Calculated properties

Q: What does r²SCAN give for La5RhZn2 [Pbam]?
A: The resistivity × MFP, worst axis is 41.2 ×10⁻¹⁶ Ω m².

Q: What does r²SCAN give for Pt2IrRh [Pmm2]?
A: The resistivity × MFP, worst axis is 6.41 ×10⁻¹⁶ Ω m².

Q: What does r²SCAN give for Ni3FeB2 [Fmm2]?
A: The resistivity × MFP, worst axis is 12.4 ×10⁻¹⁶ Ω m² and the current spin polarization is 47 %.

Task: estimate the r²SCAN result for Zn3Ag2Sc3 [P-62m].
Answer: resistivity × MFP, worst axis 26.0 ×10⁻¹⁶ Ω m²

Q: What does r²SCAN give for InAgLa6 [I4/mmm]?
A: The resistivity × MFP, worst axis is 24.9 ×10⁻¹⁶ Ω m².

Task: estimate the r²SCAN result for NiCoNbB2 [I-4m2].
Answer: resistivity × MFP, worst axis 12.3 ×10⁻¹⁶ Ω m²

Task: estimate the r²SCAN result for CuRh4Sc3 [R-3m].
Answer: resistivity × MFP, worst axis 16.1 ×10⁻¹⁶ Ω m²

Task: estimate the r²SCAN+rVV10 result for Sr2CuAu3Sb4 [P-4m2].
Answer: resistivity × MFP, worst axis 77.7 ×10⁻¹⁶ Ω m²